Relaxed structures from a DFT study of Mn substituting for Al at the coincidence interface of Al-terminated θ-CuAl2(001) with Ti(0001)

They can include metastable forms and reference structures, such as a clean host or a free molecule. Learned potentials proposed many of the starting structures, and made any amorphous part.

A periodic cell (Al59Cu30MnTi60, net moment 0.3 μB), relaxed in r2SCAN with the first 33 atoms held:
150
Lattice="6.0007 6.0007 0 -12.0015 6.0007 0 -1.7239 -0.3663 21.6312" pbc="T T T"
Cu -4.832 5.656 0.276
Al -7.832 8.625 0.277
Al -4.163 10.399 0.41
Al -1.536 2.36 0.466
Ti 0.922 6.165 18.392
Ti -7.492 8.605 18.368
Ti -3.84 4.972 18.502
Ti -0.301 1.353 18.566
Ti -6.139 2.636 18.611
Ti 3.599 5.186 18.623
Ti -8.747 3.722 18.656
Ti -0.957 4.064 18.813
Ti -9.323 6.45 18.86
Ti -4.796 7.582 18.874
Ti 1.766 3.114 19.14
Ti -6.548 5.341 19.232
Ti -2.065 6.854 19.246
Ti -3.009 1.9 19.301
Ti -5.499 10.45 19.293
Cu -2.578 4.207 20.701
Cu 0.561 7.338 20.675
Cu -8.02 9.751 20.707
Al -4.906 3.702 20.839
Cu -11.01 6.674 20.825
Al 1.985 5.353 20.946
Al -6.831 7.6 20.859
Al -1.377 0.163 21.082
Al -0.518 2.738 21.098
Al -9.131 5.097 21.092
Al -7.426 2.849 21.201
Al -4.099 6.186 21.247
Cu -3.94 8.69 21.194
Al -0.828 5.589 21.53
Cu -3.818 7.8 1.309
Cu -6.868 10.844 1.306
Cu -0.994 4.822 1.389
Cu 2.064 7.729 1.385
Cu -10.011 7.774 1.391
Cu -6.72 4.51 1.485
Al -7.886 6.673 2.377
Al -5.971 8.675 2.458
Al 0.058 2.767 2.638
Al -2.983 3.79 2.584
Al 3.035 3.822 2.576
Al 1.09 5.728 2.646
Al -1.938 6.794 2.591
Al 4.133 6.757 2.636
Al -2.825 9.732 2.607
Al -10.816 5.69 2.668
Al -4.883 5.769 2.725
Al 0.05 8.598 2.715
Cu -6.879 10.716 3.727
Cu -3.885 1.751 3.788
Cu -6.92 4.776 3.843
Cu -0.945 4.773 3.775
Cu -9.888 7.74 3.77
Cu -3.95 7.819 3.769
Al 3.062 5.669 4.95
Al -3.013 5.757 4.947
Al 0.052 0.776 4.971
Al -1.838 2.709 4.953
Al -4.858 3.812 4.989
Al 1.134 3.831 4.96
Al -8.943 5.727 5.01
Al 0.03 6.842 4.975
Al -5.982 6.855 5.009
Al -7.872 8.728 4.953
Al -1.891 8.735 5.027
Al -4.873 9.814 4.985
Cu -0.953 4.806 6.144
Cu -3.882 1.745 6.163
Cu -6.891 4.768 6.237
Cu -9.928 7.779 6.169
Cu -3.938 7.822 6.205
Cu -6.878 10.74 6.175
Al -1.827 0.735 7.254
Al -0.015 2.769 7.273
Al -3.036 3.87 7.276
Al 1.193 5.638 7.265
Al -7.807 6.889 7.32
Al -1.917 6.883 7.256
Al -5.877 2.689 7.359
Al 3.147 3.755 7.351
Al -10.859 5.726 7.365
Al -4.914 5.838 7.359
Al -2.909 9.83 7.423
Al -5.869 8.817 7.541
Cu -3.722 1.679 8.55
Cu -1.03 4.965 8.533
Cu -10.004 7.796 8.594
Cu -6.816 4.665 8.685
Cu -3.882 7.856 8.753
Cu -6.828 10.772 8.765
Al -0.365 1.162 9.497
Al -1.494 8.253 9.573
Mn -4.447 10.235 9.632
Al 3.002 5.321 9.664
Al -3.444 5.633 9.66
Al -2.187 3.224 9.791
Al 0.678 3.676 9.772
Al -8.663 5.995 9.753
Al 0.572 6.471 9.764
Al -5.967 6.783 9.813
Al -7.978 8.691 9.767
Al -4.997 3.298 9.967
Ti -3.297 1.327 11.433
Ti -1.398 5.502 11.359
Ti -10.29 7.68 11.396
Ti -7.093 4.382 11.494
Ti -5.815 9.07 11.523
Ti -3.21 8.086 11.578
Ti -6.724 11.691 11.646
Ti 1.3 4.994 11.965
Ti -7.589 7.124 11.989
Ti -0.82 2.547 12.076
Ti -3.469 3.963 12.089
Ti -0.081 7.668 12.114
Ti -9.721 4.917 12.177
Ti -4.903 6.122 12.35
Ti -8.401 9.662 12.357
Ti -2.129 6.97 13.938
Ti -5.618 3.406 14.035
Ti -0.978 4.52 14.016
Ti 3.791 5.745 14.016
Ti -3.153 2.251 14.111
Ti 1.482 3.34 14.098
Ti -9.399 6.886 14.051
Ti -4.579 8.134 14.075
Ti -5.755 10.579 14.059
Ti -8.369 3.571 14.245
Ti -6.879 5.727 14.195
Ti 1.15 6.093 14.393
Ti -0.044 1.204 14.465
Ti -7.2 8.352 14.542
Ti -3.602 4.898 14.693
Ti -0.305 7.554 16.03
Ti -8.674 9.941 16.121
Ti -9.85 5.061 16.202
Ti -1.455 2.749 16.34
Ti -5.103 6.362 16.352
Ti -3.03 0.604 16.511
Ti -6.674 4.162 16.576
Ti 0.725 4.235 16.612
Ti -1.747 5.418 16.635
Ti -10.22 7.724 16.612
Ti -5.407 9.004 16.622
Ti -4.16 3.01 16.689
Ti -12.509 5.422 16.665
Ti -7.731 6.592 16.662
Ti -2.92 7.878 16.676

A slab (Al59Cu30MnTi60, net moment 10.4 μB), relaxed in r2SCAN with the first 33 atoms held:
150
Lattice="6.0007 6.0007 0 -12.0015 6.0007 0 0 0 32.61" pbc="T T F"
Ti -7.492 8.605 13.248
Ti 0.922 6.165 13.272
Ti -0.301 1.353 13.446
Ti -3.84 4.972 13.382
Ti 3.599 5.186 13.503
Ti -0.138 8.637 13.491
Ti -2.746 9.723 13.536
Ti -0.957 4.064 13.693
Ti -9.323 6.45 13.74
Ti -4.796 7.582 13.754
Ti 1.766 3.114 14.02
Ti -6.548 5.341 14.112
Ti -2.065 6.854 14.126
Ti -3.009 1.9 14.181
Ti -5.499 10.45 14.173
Cu -2.578 4.207 15.581
Cu 0.561 7.338 15.555
Cu -8.02 9.751 15.587
Al -4.906 3.702 15.719
Cu -11.01 6.674 15.705
Al -6.831 7.6 15.739
Al 1.985 5.353 15.826
Al -0.518 2.738 15.978
Al -9.131 5.097 15.972
Al 4.624 6.164 15.962
Al -4.099 6.186 16.127
Cu -3.94 8.69 16.074
Al -1.425 8.85 16.081
Al -0.828 5.589 16.41
Cu -6.556 5.29 16.787
Al -9.556 8.259 16.788
Al -5.887 10.033 16.922
Al -3.26 1.994 16.977
Ti -2.144 5.583 6.49
Ti -7.033 4.2 6.627
Ti 2.479 6.784 6.649
Ti 1.301 1.805 6.701
Ti 0.71 4.713 6.695
Ti 5.416 5.877 6.687
Ti -7.88 7.081 6.693
Ti -3.022 8.303 6.706
Ti -5.912 8.98 6.74
Ti -3.984 3.601 6.795
Ti -1.339 2.505 7.034
Ti -9.728 4.93 7.021
Ti 3.45 3.721 7.107
Ti -0.161 7.316 7.093
Ti -4.887 6.175 7.16
Ti -5.761 3.295 8.896
Ti -1.038 4.471 8.86
Ti 3.782 5.665 8.857
Ti -6.853 5.792 8.936
Ti -9.432 6.828 8.95
Ti -3.251 2.195 9.022
Ti 1.502 3.342 8.954
Ti -2.108 6.992 8.962
Ti -4.588 8.094 8.999
Ti -5.667 10.605 8.954
Ti 1.139 6.02 9.185
Ti -2.455 9.677 9.192
Ti -0.116 1.259 9.265
Ti -7.256 8.43 9.252
Ti -3.659 4.856 9.355
Ti 3.293 3.898 11.038
Ti -0.284 7.497 10.978
Ti -1.502 2.715 11.236
Ti -9.888 5.051 11.232
Ti -5.097 6.325 11.206
Ti -6.713 4.166 11.437
Ti 2.921 6.586 11.379
Ti 0.681 4.22 11.47
Ti -1.817 5.381 11.461
Ti -7.74 6.627 11.468
Ti -10.269 7.713 11.486
Ti -5.462 8.986 11.488
Ti -6.549 11.444 11.51
Ti -4.184 3.03 11.553
Ti -2.935 7.878 11.588
Cu 3.399 4.485 17.821
Cu -5.541 7.427 17.82
Cu 0.263 1.406 17.89
Cu -2.723 4.455 17.91
Cu 0.326 7.383 17.908
Cu -2.446 10.134 17.978
Al -9.609 6.306 18.863
Al -7.694 8.31 18.966
Al -1.664 2.407 19.139
Al -4.721 3.434 19.121
Al 1.297 3.467 19.072
Al -3.675 6.409 19.123
Al -4.549 9.357 19.096
Al -6.617 5.412 19.221
Al -0.646 5.371 19.17
Al 2.39 6.408 19.15
Al -1.684 8.24 19.247
Al -6.547 11.334 19.168
Cu 3.377 4.373 20.237
Cu 0.383 1.387 20.258
Cu -8.653 4.408 20.319
Cu -2.683 4.398 20.305
Cu -5.666 7.448 20.274
Cu 0.376 7.399 20.318
Al -9.589 8.344 21.44
Al -3.591 2.348 21.5
Al -0.598 3.45 21.484
Al -6.606 3.462 21.547
Al 1.31 5.335 21.488
Al -10.675 5.364 21.462
Al -4.735 5.381 21.518
Al -1.687 6.439 21.518
Al 4.319 6.434 21.475
Al -3.601 8.34 21.521
Al -6.607 9.444 21.461
Al -7.676 6.435 21.556
Cu 0.368 1.389 22.66
Cu -8.685 4.372 22.701
Cu -2.646 4.404 22.689
Cu 3.363 4.389 22.663
Cu -5.629 7.442 22.69
Cu 0.364 7.381 22.713
Al -1.7 2.337 23.832
Al 1.325 3.427 23.836
Al -7.673 8.331 23.849
Al -6.59 11.34 23.841
Al -4.712 3.459 23.862
Mn -6.585 5.341 23.865
Al -0.58 5.329 23.863
Al -9.57 6.426 23.851
Al 2.413 6.437 23.858
Al -3.612 6.46 23.866
Al -1.68 8.37 23.893
Al -4.699 9.453 23.884
Cu 0.369 1.38 25.113
Cu -2.633 4.394 25.132
Cu 3.367 4.387 25.132
Cu -8.659 4.375 25.183
Cu -5.626 7.423 25.173
Cu 0.369 7.373 25.17
Al -3.575 2.344 26.113
Al -0.568 3.438 26.086
Al -6.536 3.494 26.1
Al -4.717 5.325 26.093
Al 1.274 5.26 26.084
Al -7.708 6.466 26.055
Al -1.729 6.469 26.105
Al 4.268 6.495 26.07
Al -9.557 8.306 26.093
Al -3.56 8.309 26.136
Al -6.569 9.493 26.11
Al -4.728 11.32 26.109

A slab (Al59Cu30MnTi60, net moment 10.5 μB), relaxed in r2SCAN with the first 33 atoms held:
150
Lattice="6.0007 6.0007 0 -12.0015 6.0007 0 0 0 32.61" pbc="T T F"
Ti -7.492 8.605 13.248
Ti 0.922 6.165 13.272
Ti -0.301 1.353 13.446
Ti -3.84 4.972 13.382
Ti 3.599 5.186 13.503
Ti -0.138 8.637 13.491
Ti -2.746 9.723 13.536
Ti -0.957 4.064 13.693
Ti -9.323 6.45 13.74
Ti -4.796 7.582 13.754
Ti 1.766 3.114 14.02
Ti -6.548 5.341 14.112
Ti -2.065 6.854 14.126
Ti -3.009 1.9 14.181
Ti -5.499 10.45 14.173
Cu -2.578 4.207 15.581
Cu 0.561 7.338 15.555
Cu -8.02 9.751 15.587
Al -4.906 3.702 15.719
Cu -11.01 6.674 15.705
Al -6.831 7.6 15.739
Al 1.985 5.353 15.826
Al -0.518 2.738 15.978
Al -9.131 5.097 15.972
Al 4.624 6.164 15.962
Al -4.099 6.186 16.127
Cu -3.94 8.69 16.074
Al -1.425 8.85 16.081
Al -0.828 5.589 16.41
Cu -6.556 5.29 16.787
Al -9.556 8.259 16.788
Al -5.887 10.033 16.922
Al -3.26 1.994 16.977
Ti -2.15 5.581 6.5
Ti -7.035 4.197 6.625
Ti 2.477 6.78 6.649
Ti 1.298 1.802 6.702
Ti 0.707 4.709 6.695
Ti 5.411 5.877 6.683
Ti -7.882 7.081 6.691
Ti -3.024 8.299 6.705
Ti -5.912 8.976 6.738
Ti -3.988 3.597 6.79
Ti -1.341 2.507 7.039
Ti -9.729 4.929 7.021
Ti 3.45 3.722 7.109
Ti -0.162 7.314 7.095
Ti -4.891 6.175 7.161
Ti -5.763 3.296 8.896
Ti -1.035 4.471 8.865
Ti 3.782 5.667 8.859
Ti -6.856 5.791 8.935
Ti -3.253 2.195 9.022
Ti 1.503 3.342 8.954
Ti -9.432 6.827 8.951
Ti -2.108 6.993 8.965
Ti -4.588 8.093 8.999
Ti -5.669 10.605 8.95
Ti 1.141 6.019 9.185
Ti -2.456 9.676 9.191
Ti -0.115 1.258 9.264
Ti -3.657 4.854 9.349
Ti -7.256 8.429 9.251
Ti 3.293 3.899 11.038
Ti -0.283 7.497 10.978
Ti -1.501 2.716 11.233
Ti -9.888 5.051 11.232
Ti -5.096 6.323 11.203
Ti -6.716 4.165 11.437
Ti 2.922 6.586 11.381
Ti 0.681 4.221 11.471
Ti -1.818 5.381 11.461
Ti -7.739 6.628 11.468
Ti -10.268 7.713 11.486
Ti -5.463 8.985 11.487
Ti -6.549 11.444 11.509
Ti -4.185 3.031 11.552
Ti -2.935 7.879 11.587
Cu 3.402 4.476 17.827
Cu -5.554 7.427 17.829
Cu 0.261 1.405 17.887
Cu -2.724 4.461 17.902
Cu 0.34 7.361 17.901
Cu -2.451 10.134 17.98
Al -9.625 6.294 18.856
Al -7.709 8.303 18.985
Al -1.661 2.414 19.127
Al -4.717 3.429 19.099
Al 1.307 3.455 19.085
Al -3.674 6.419 19.107
Al -4.558 9.355 19.114
Al -6.616 5.398 19.237
Al -0.636 5.36 19.163
Al 2.404 6.404 19.15
Al -1.68 8.224 19.211
Al -6.544 11.332 19.177
Cu 3.382 4.361 20.246
Cu 0.378 1.387 20.253
Cu -8.652 4.399 20.322
Cu -2.676 4.403 20.287
Cu -5.683 7.44 20.288
Cu 0.381 7.391 20.302
Al -3.596 2.363 21.48
Al -6.591 3.439 21.502
Al -0.607 3.468 21.472
Al 1.316 5.341 21.489
Al -10.653 5.392 21.514
Al -4.718 5.382 21.487
Al -1.685 6.448 21.493
Al -7.727 6.463 21.54
Al 4.312 6.451 21.461
Al -3.599 8.345 21.522
Al -9.615 8.355 21.482
Al -6.589 9.465 21.48
Cu 0.315 1.438 22.654
Cu -8.614 4.363 22.706
Cu -2.664 4.426 22.672
Cu 3.373 4.432 22.666
Cu -5.639 7.433 22.701
Cu 0.37 7.399 22.698
Al -1.716 2.373 23.831
Al 1.337 3.431 23.842
Al -4.714 3.48 23.843
Al -0.579 5.343 23.839
Al -6.568 11.384 23.836
Al -6.619 5.394 23.881
Mn -9.584 6.478 23.851
Al -3.586 6.483 23.853
Al 2.416 6.463 23.852
Al -1.667 8.349 23.886
Al -7.705 8.374 23.86
Al -4.674 9.494 23.875
Cu 0.337 1.442 25.131
Cu -2.652 4.422 25.11
Cu 3.367 4.439 25.138
Cu 0.372 7.407 25.149
Cu -8.617 4.394 25.187
Cu -5.627 7.445 25.163
Al -4.732 11.344 26.043
Al -3.566 2.354 26.084
Al -6.518 3.51 26.109
Al -0.596 3.492 26.088
Al 1.265 5.301 26.074
Al -4.703 5.368 26.101
Al -1.685 6.444 26.113
Al -7.743 6.538 26.082
Al 4.275 6.524 26.085
Al -3.515 8.296 26.107
Al -9.567 8.351 26.089
Al -6.584 9.507 26.125

A slab (Al59Cu30MnTi60, net moment 10.6 μB), relaxed in r2SCAN with the first 33 atoms held:
150
Lattice="6.0007 6.0007 0 -12.0015 6.0007 0 0 0 32.61" pbc="T T F"
Ti -7.492 8.605 13.248
Ti 0.922 6.165 13.272
Ti -0.301 1.353 13.446
Ti -3.84 4.972 13.382
Ti 3.599 5.186 13.503
Ti -0.138 8.637 13.491
Ti -2.746 9.723 13.536
Ti -0.957 4.064 13.693
Ti -9.323 6.45 13.74
Ti -4.796 7.582 13.754
Ti 1.766 3.114 14.02
Ti -6.548 5.341 14.112
Ti -2.065 6.854 14.126
Ti -3.009 1.9 14.181
Ti -5.499 10.45 14.173
Cu -2.578 4.207 15.581
Cu 0.561 7.338 15.555
Cu -8.02 9.751 15.587
Al -4.906 3.702 15.719
Cu -11.01 6.674 15.705
Al -6.831 7.6 15.739
Al 1.985 5.353 15.826
Al -0.518 2.738 15.978
Al -9.131 5.097 15.972
Al 4.624 6.164 15.962
Al -4.099 6.186 16.127
Cu -3.94 8.69 16.074
Al -1.425 8.85 16.081
Al -0.828 5.589 16.41
Cu -6.556 5.29 16.787
Al -9.556 8.259 16.788
Al -5.887 10.033 16.922
Al -3.26 1.994 16.977
Ti -2.149 5.58 6.497
Ti -7.036 4.195 6.625
Ti 2.478 6.782 6.648
Ti 1.3 1.805 6.702
Ti 0.709 4.711 6.695
Ti 5.416 5.878 6.685
Ti -7.883 7.082 6.692
Ti -3.025 8.298 6.704
Ti -5.913 8.977 6.74
Ti -3.988 3.598 6.791
Ti -1.34 2.507 7.038
Ti -9.729 4.928 7.024
Ti 3.451 3.723 7.109
Ti -0.162 7.314 7.094
Ti -4.891 6.175 7.16
Ti -5.762 3.296 8.896
Ti -1.034 4.472 8.864
Ti 3.782 5.668 8.857
Ti -6.857 5.79 8.934
Ti -3.252 2.196 9.022
Ti 1.504 3.342 8.956
Ti -9.433 6.828 8.95
Ti -2.108 6.993 8.964
Ti -4.588 8.092 8.999
Ti -5.67 10.604 8.953
Ti 1.141 6.02 9.186
Ti -2.456 9.675 9.191
Ti -0.114 1.258 9.265
Ti -3.657 4.854 9.35
Ti -7.256 8.428 9.252
Ti 3.294 3.899 11.037
Ti -0.283 7.497 10.979
Ti -1.5 2.716 11.233
Ti -9.887 5.051 11.23
Ti -5.096 6.323 11.203
Ti -6.715 4.165 11.437
Ti 2.922 6.587 11.381
Ti 0.682 4.221 11.471
Ti -1.818 5.381 11.461
Ti -7.74 6.627 11.469
Ti -10.268 7.713 11.487
Ti -5.463 8.985 11.487
Ti -6.548 11.444 11.51
Ti -4.184 3.031 11.553
Ti -2.936 7.878 11.587
Cu 3.398 4.489 17.826
Cu -5.541 7.425 17.82
Cu 0.272 1.406 17.896
Cu -2.715 4.455 17.901
Cu 0.338 7.371 17.901
Cu -2.447 10.139 17.98
Al -9.603 6.312 18.864
Al -7.694 8.318 18.952
Al -1.65 2.409 19.133
Al -4.705 3.42 19.107
Al 1.299 3.47 19.077
Al -3.658 6.421 19.102
Al -4.552 9.362 19.103
Al -6.603 5.391 19.227
Al -0.637 5.368 19.161
Al 2.398 6.407 19.155
Al -1.676 8.235 19.223
Al -6.548 11.338 19.172
Cu 3.381 4.374 20.248
Cu 0.386 1.387 20.27
Cu -8.65 4.407 20.321
Cu -2.668 4.394 20.288
Cu -5.674 7.444 20.269
Cu 0.379 7.389 20.308
Al -3.595 2.35 21.49
Al 2.379 2.382 21.473
Al -6.599 3.445 21.519
Al -0.595 3.454 21.488
Al 1.309 5.344 21.502
Al -10.672 5.373 21.481
Al -4.71 5.378 21.47
Al -1.692 6.447 21.502
Al 4.319 6.438 21.489
Al -7.726 6.475 21.499
Al -3.603 8.343 21.522
Al -6.614 9.453 21.47
Cu 0.349 1.403 22.686
Cu -8.645 4.404 22.702
Cu -2.655 4.413 22.665
Cu 3.353 4.413 22.688
Cu -5.663 7.423 22.672
Cu 0.356 7.411 22.707
Al -1.714 2.344 23.837
Al -4.709 3.485 23.85
Al -0.582 5.339 23.838
Al -4.723 9.482 23.844
Al 1.331 3.432 23.883
Al -6.589 5.374 23.855
Al 5.379 5.379 23.884
Al -9.596 6.441 23.869
Al -3.629 6.447 23.865
Al 2.379 6.457 23.872
Al -7.717 8.364 23.855
Al -1.703 8.353 23.897
Cu -2.634 4.379 25.082
Cu -5.691 7.443 25.105
Cu 0.353 1.396 25.169
Cu -8.66 4.363 25.153
Cu 3.338 4.414 25.189
Cu 0.306 7.404 25.159
Al -0.575 3.487 26.081
Al -6.489 3.582 26.1
Al 1.243 5.335 26.115
Al -1.767 6.431 26.094
Al 4.157 6.599 26.072
Al -9.472 8.217 26.089
Al -3.615 8.285 26.09
Al -6.563 9.517 26.099
Al -4.7 11.323 26.126
Al -3.7 2.455 26.175
Mn -4.63 5.436 26.235
Al -7.61 6.351 26.196

A slab (Al59Cu30MnTi60, net moment 10.7 μB), relaxed in r2SCAN with the first 33 atoms held:
150
Lattice="6.0007 6.0007 0 -12.0015 6.0007 0 0 0 32.61" pbc="T T F"
Ti -7.492 8.605 13.248
Ti 0.922 6.165 13.272
Ti -0.301 1.353 13.446
Ti -3.84 4.972 13.382
Ti 3.599 5.186 13.503
Ti -0.138 8.637 13.491
Ti -2.746 9.723 13.536
Ti -0.957 4.064 13.693
Ti -9.323 6.45 13.74
Ti -4.796 7.582 13.754
Ti 1.766 3.114 14.02
Ti -6.548 5.341 14.112
Ti -2.065 6.854 14.126
Ti -3.009 1.9 14.181
Ti -5.499 10.45 14.173
Cu -2.578 4.207 15.581
Cu 0.561 7.338 15.555
Cu -8.02 9.751 15.587
Al -4.906 3.702 15.719
Cu -11.01 6.674 15.705
Al -6.831 7.6 15.739
Al 1.985 5.353 15.826
Al -0.518 2.738 15.978
Al -9.131 5.097 15.972
Al 4.624 6.164 15.962
Al -4.099 6.186 16.127
Cu -3.94 8.69 16.074
Al -1.425 8.85 16.081
Al -0.828 5.589 16.41
Cu -6.556 5.29 16.787
Al -9.556 8.259 16.788
Al -5.887 10.033 16.922
Al -3.26 1.994 16.977
Ti -2.149 5.581 6.499
Ti -7.036 4.197 6.625
Ti 2.477 6.781 6.649
Ti 1.299 1.802 6.702
Ti 0.707 4.71 6.695
Ti 5.411 5.877 6.683
Ti -7.883 7.081 6.691
Ti -3.025 8.299 6.705
Ti -5.912 8.975 6.738
Ti -3.987 3.598 6.791
Ti -1.341 2.506 7.039
Ti -9.73 4.929 7.022
Ti 3.451 3.722 7.11
Ti -0.163 7.314 7.094
Ti -4.891 6.175 7.162
Ti -5.763 3.296 8.896
Ti -1.035 4.471 8.865
Ti 3.782 5.668 8.859
Ti -6.857 5.791 8.935
Ti -3.253 2.195 9.022
Ti 1.503 3.342 8.954
Ti -9.432 6.827 8.95
Ti -2.108 6.993 8.965
Ti -4.588 8.093 9
Ti -5.67 10.604 8.95
Ti 1.14 6.019 9.184
Ti -2.456 9.676 9.191
Ti -0.115 1.258 9.264
Ti -7.256 8.428 9.252
Ti -3.657 4.854 9.35
Ti 3.293 3.899 11.038
Ti -0.283 7.497 10.978
Ti -1.501 2.715 11.234
Ti -9.888 5.05 11.231
Ti -5.096 6.323 11.203
Ti -6.716 4.165 11.437
Ti 2.921 6.586 11.381
Ti 0.681 4.221 11.47
Ti -1.818 5.38 11.461
Ti -7.74 6.627 11.469
Ti -10.268 7.713 11.486
Ti -5.463 8.985 11.488
Ti -6.549 11.444 11.508
Ti -4.184 3.031 11.552
Ti -2.935 7.878 11.588
Cu 3.393 4.488 17.819
Cu -5.545 7.428 17.827
Cu 0.263 1.409 17.887
Cu -2.729 4.462 17.904
Cu 0.327 7.381 17.901
Cu -2.453 10.141 17.984
Al -9.609 6.314 18.867
Al -7.692 8.319 18.959
Al -1.663 2.417 19.132
Al -4.718 3.433 19.105
Al 1.286 3.48 19.062
Al -3.667 6.424 19.113
Al 2.388 6.411 19.148
Al -4.555 9.357 19.112
Al -6.609 5.401 19.231
Al -0.655 5.378 19.162
Al -1.689 8.235 19.224
Al -6.549 11.335 19.163
Cu 0.38 1.389 20.25
Cu 3.377 4.376 20.231
Cu -8.65 4.41 20.329
Cu -2.679 4.402 20.295
Cu -5.672 7.442 20.288
Cu 0.372 7.395 20.308
Al -9.62 8.378 21.44
Al -3.607 2.366 21.492
Al -6.603 3.45 21.516
Al -0.608 3.465 21.48
Al 1.298 5.343 21.488
Al -10.676 5.372 21.473
Al -4.72 5.38 21.491
Al -1.697 6.449 21.511
Al 4.306 6.449 21.456
Al -7.72 6.476 21.52
Al -3.614 8.351 21.539
Al -6.617 9.444 21.477
Cu 0.337 1.409 22.643
Cu -8.655 4.412 22.711
Cu -2.67 4.425 22.687
Cu 3.351 4.421 22.653
Cu -5.671 7.42 22.712
Cu 0.346 7.409 22.708
Al -1.723 2.358 23.814
Al 2.396 6.459 23.838
Al -6.589 11.35 23.826
Al 1.343 3.42 23.856
Al -4.72 3.472 23.86
Al -0.579 5.333 23.853
Al -6.629 5.394 23.92
Al -9.617 6.484 23.857
Al -3.61 6.476 23.866
Al -7.726 8.384 23.885
Al -1.702 8.357 23.883
Al -4.705 9.47 23.887
Cu 0.316 1.382 25.075
Cu -2.639 4.407 25.137
Cu 3.382 4.434 25.11
Cu -8.647 4.404 25.164
Cu -5.671 7.422 25.181
Cu 0.355 7.38 25.168
Al -3.565 2.33 26.087
Al -0.562 3.444 26.065
Al -6.546 3.489 26.109
Al -4.718 5.336 26.11
Al 1.294 5.275 26.073
Al -1.75 6.492 26.1
Al 4.268 6.498 26.069
Al -7.851 6.577 26.118
Al -3.591 8.34 26.132
Al -6.549 9.552 26.117
Al -10.676 5.41 26.161
Mn 2.3 2.431 26.25

A slab (Al59Cu30MnTi60, net moment 10.9 μB), relaxed in r2SCAN with the first 33 atoms held:
150
Lattice="6.0007 6.0007 0 -12.0015 6.0007 0 0 0 32.61" pbc="T T F"
Ti -7.492 8.605 13.248
Ti 0.922 6.165 13.272
Ti -0.301 1.353 13.446
Ti -3.84 4.972 13.382
Ti 3.599 5.186 13.503
Ti -0.138 8.637 13.491
Ti -2.746 9.723 13.536
Ti -0.957 4.064 13.693
Ti -9.323 6.45 13.74
Ti -4.796 7.582 13.754
Ti 1.766 3.114 14.02
Ti -6.548 5.341 14.112
Ti -2.065 6.854 14.126
Ti -3.009 1.9 14.181
Ti -5.499 10.45 14.173
Cu -2.578 4.207 15.581
Cu 0.561 7.338 15.555
Cu -8.02 9.751 15.587
Al -4.906 3.702 15.719
Cu -11.01 6.674 15.705
Al -6.831 7.6 15.739
Al 1.985 5.353 15.826
Al -0.518 2.738 15.978
Al -9.131 5.097 15.972
Al 4.624 6.164 15.962
Al -4.099 6.186 16.127
Cu -3.94 8.69 16.074
Al -1.425 8.85 16.081
Al -0.828 5.589 16.41
Cu -6.556 5.29 16.787
Al -9.556 8.259 16.788
Al -5.887 10.033 16.922
Al -3.26 1.994 16.977
Ti -2.143 5.584 6.494
Ti -7.031 4.198 6.624
Ti 2.48 6.782 6.649
Ti 1.301 1.8 6.702
Ti 0.711 4.71 6.694
Ti 5.413 5.875 6.683
Ti -7.88 7.08 6.691
Ti -3.021 8.3 6.705
Ti -5.91 8.975 6.739
Ti -3.981 3.599 6.793
Ti -1.338 2.505 7.039
Ti -9.726 4.929 7.023
Ti 3.453 3.721 7.11
Ti -0.159 7.315 7.094
Ti -4.885 6.175 7.163
Ti -5.759 3.296 8.896
Ti -1.034 4.471 8.863
Ti 3.784 5.667 8.858
Ti -6.853 5.791 8.935
Ti -3.25 2.195 9.023
Ti 1.504 3.341 8.954
Ti -9.429 6.828 8.951
Ti -2.105 6.993 8.964
Ti -4.584 8.094 9
Ti -5.667 10.604 8.951
Ti 1.142 6.019 9.184
Ti -2.452 9.676 9.19
Ti -0.112 1.257 9.264
Ti -7.253 8.428 9.252
Ti -3.654 4.854 9.352
Ti 3.295 3.898 11.036
Ti -0.281 7.497 10.977
Ti -1.499 2.715 11.232
Ti -9.885 5.05 11.229
Ti -5.095 6.324 11.203
Ti -6.713 4.165 11.437
Ti 2.923 6.586 11.381
Ti 0.683 4.22 11.471
Ti -1.815 5.381 11.461
Ti -7.738 6.627 11.469
Ti -10.267 7.713 11.487
Ti -5.461 8.985 11.488
Ti -6.547 11.443 11.509
Ti -4.182 3.03 11.553
Ti -2.933 7.878 11.587
Cu 3.4 4.489 17.82
Cu -5.544 7.425 17.823
Cu 0.264 1.407 17.887
Cu -2.713 4.457 17.906
Cu 0.33 7.381 17.905
Cu -2.445 10.137 17.983
Al -9.606 6.309 18.857
Al -7.695 8.315 18.954
Al -1.661 2.411 19.139
Al -4.704 3.424 19.115
Al 1.29 3.479 19.06
Al -3.663 6.419 19.105
Al -4.547 9.356 19.104
Al -6.596 5.388 19.228
Al -0.643 5.378 19.17
Al 2.385 6.409 19.153
Al -1.684 8.23 19.234
Al -6.545 11.333 19.167
Cu 0.384 1.392 20.249
Cu 3.375 4.377 20.233
Cu -8.646 4.409 20.323
Cu -2.674 4.403 20.3
Cu -5.669 7.444 20.277
Cu 0.377 7.399 20.323
Al -9.616 8.376 21.438
Al -3.598 2.358 21.511
Al -6.597 3.443 21.524
Al -0.609 3.463 21.487
Al -10.679 5.365 21.465
Al -4.718 5.375 21.486
Al 1.305 5.355 21.506
Al 4.308 6.446 21.462
Al -7.713 6.469 21.503
Al -1.686 6.451 21.522
Al -3.606 8.349 21.531
Al -6.613 9.452 21.466
Cu 0.351 1.402 22.641
Cu -8.652 4.399 22.707
Cu -2.668 4.417 22.687
Cu 3.345 4.409 22.657
Cu -5.659 7.416 22.693
Cu 0.365 7.402 22.737
Al -1.703 2.341 23.835
Al 1.288 3.453 23.822
Al -9.596 6.466 23.829
Al -7.712 8.369 23.839
Al -4.696 3.447 23.913
Al -0.608 5.347 23.88
Al -6.602 5.37 23.866
Al 5.351 5.392 23.863
Al 2.412 6.438 23.907
Al -3.601 6.486 23.855
Al -1.691 8.363 23.894
Al -4.736 9.495 23.858
Cu 0.37 1.431 25.07
Cu -2.674 4.431 25.125
Cu 3.298 4.389 25.119
Cu -8.677 4.419 25.167
Cu 0.366 7.404 25.208
Cu -5.671 7.457 25.158
Al -3.462 2.285 26.112
Al -6.561 3.531 26.115
Al 1.182 5.216 26.1
Al -10.758 5.379 26.082
Al -4.737 5.382 26.105
Al -7.745 6.505 26.1
Al -1.723 6.466 26.133
Al -9.595 8.328 26.091
Al -3.563 8.315 26.098
Al -6.617 9.552 26.083
Al -0.703 3.36 26.179
Mn 4.374 6.413 26.234
